Calculated properties

perovskite CaTiO3 with 1 Ba for Ca and 1 Zr for Ti in 8 formula units, one quasi-random cell, stress-free by r2SCAN+rVV10 (remark: not checked against measurements; the perovskite cell's tilts and polarity may come from its cation order) → energy relative to 0.875 perovskite CaTiO3 + 0.125 perovskite BaZrO3 147.2 meV per formula unit